Formula & Space group & Theory & G [GPa] & Young's modulus (Y) [GPa] \\
\hline
Sc2GeAs & R-3m & DFT-r2SCAN & 32 & 85 \\
cubic Sn6YLa & Fm-3m, No. 225 & DFT-r2SCAN & 24 & 64 \\